{"compound": "reconstructed, initially unterminated m-HfO2(001) with S substituting for O (11.4 per nm²)", "system": "recoil ejection of Hf from the surface, kick along the outward normal to the Hf atom, which has 2 Hf-O and 5 Hf-S bonds to the surface and lies 1.36 Å below the highest atom, 1.06 nm² cell at 0 K, one trajectory after a recoil of 21.3 eV, the departing fragment being the kicked atoms with any ligands that hung on them, less any that have broken away", "method": "r2SCAN molecular dynamics", "rise of the departing fragment at 89.97 fs [Å]": 3.51, "rise of the departing fragment at 108.99 fs [Å]": 4.02, "rise of the departing fragment at 129.56 fs [Å]": 4.51, "rise of the departing fragment at 161.64 fs [Å]": 5.00, "rise of the departing fragment at 260.75 fs [Å]": 5.50, "rise of the departing fragment at 319.02 fs [Å]": 6.03}